Computed values

An I-on-Cl substitution (site 1 of 2) in Cs4AuHCl2 in P2/m, no. 10 (1-in-8 replacement) was studied in r2SCAN, where its substitution energy equals 0.70 eV.

A neutral Ru-on-Ga antisite in YRu2Ga2B in P4/mmm (24-atom cell) was studied in r2SCAN+D3(BJ)+SOC, where its density of states within about 0.4 eV of the Fermi level equals 0.443 states/eV per atom.